Q: What does r²SCAN molecular dynamics give for a recoil event initiated on the hafnium sublattice of HfO$_{2}$ (hafnium dioxide) (baddeleyite-type P2_1/c (a < b < c, β = 99°), 7-fold coordinated by O, 192 atoms, T = 0 K, PKA direction [-1 -0.09 0.02], 47° from the direction toward a bonded neighbour, passing 0.8 Å from the O atom 3.5 Å ahead, one run at E$_{PKA}$ = 51.4 eV)?
A: The t(E$_{pot}$,max) is 124.9 fs, the PKA displacement magnitude Δr at maximum E$_{pot}$ is 3.95 Å, the minimum Hf–Hf distance reached in the cell is 2.08 Å, the d$_{min}$(Hf–O) reached in the cell is 1.54 Å and the minimum O–O distance reached in the cell is 1.92 Å.

Task: estimate the LAK on r²SCAN+rVV10 geometries result for hexagonal 2H-MoTe$_{2}$ (P63/mmc) with Te sites 2.08% occupied by Br (5.4×10²⁰ dopants/cm³) (bulk, supercell with neutral dopants, fixed undoped r2SCAN+rVV10 lattice, Wyckoff site symmetry m, spin-orbit coupling omitted) (remark: not checked against measurements; another form is close in energy, and other methods may prefer it; one dopant per cell can't show mixed charge states).
Answer: free carriers per dopant in the host bands 0.00

Task: estimate the PBEsol result for La2O3 (P-3m1) (A-type structure, in tension along [2-1-10], other stresses relaxed) (remark: past the first instability in r2SCAN).
Answer: true stress σ at a tensile strain of 22.5% 15.6 GPa, true stress σ at a tensile strain of 23.8% 16.0 GPa, true stress σ at a tensile strain of 25% 16.1 GPa, true stress σ at a tensile strain of 26.2% 16.0 GPa and true stress σ at a tensile strain of 27.5% 15.4 GPa

Q: What does transition-state theory with Eckart tunneling on PBE0-D3(BJ)//ωB97X-D3(BJ) give for the bimolecular gas-phase abstraction step Cl + IrH(CO)$_{4}$ → Ir(CO)$_{4}$ + HCl (remark: not checked against measurements; in ωB97M-V at 300 °C it's limited by collisions, so only an upper bound; overstated, as the saddle lies below the reactants; strong spin-orbit coupling is left out)?
A: The log10 k$_{HPL}$ at 100 °C (k in cm³/molecule/s) is -9.4, the log10 k$_{HPL}$ at 200 °C (k in cm³/molecule/s) is -9.4, the log10 k$_{HPL}$ at 300 °C (k in cm³/molecule/s) is -9.3 and the log10 k$_{HPL}$ at 400 °C (k in cm³/molecule/s) is -9.3.

Task: estimate the HISS result for C at the O position in rock-salt magnesium monoxide (net magnetization 1 μB (q = +5), 0 μB (q = +4)) (remark: it has rearranged away from the named sites; one charge is never the lowest (negative U); an unsure charge correction; such values missed their lab check).
Answer: vertical PL energy, conduction band electron captured by the defect at q = +5 5.28 eV and vertical optical ionization energy, hole to the valence band, initial charge state +5 2.53 eV

Task: estimate the HSE06 on r²SCAN geometries result for an In atom (bonded to 5 O; 2.96 Å from the defect) at interstitial H (charge +1; as a hydroxyl; nearest metals In at 2.6 Å, In at 2.7 Å, Ga at 2.7 Å, In at 2.8 Å and In at 3.0 Å) in amorphous indium gallium zinc oxide with an atomic ratio of In:Ga:Zn = 2:1:2 (remark: such values missed their lab check, which had only other elements; a learned potential made the glass).
Answer: ¹¹⁵In nuclear quadrupole coupling constant (C_Q) -183 MHz

Task: estimate the r2SCAN result for a Ga atom (bonded to 4 O at 1.81 to 1.87 Å) in amorphous indium gallium oxide with an atomic In:Ga ratio of 1:5 (pristine structure from quench run 8) (remark: such values missed their lab check; a learned potential made the glass).
Answer: C_Q(⁷¹Ga) 15.2 MHz and asymmetry parameter η of the electric field gradient tensor 0.81

Q: What does r²SCAN+rVV10 give for the (001) surface of rutile (P42/mnm) GeO2 (unpassivated, minimum-energy termination among those tried) (remark: not checked against measurements)?
A: The E$_{s}$ is 2.57 J/m2.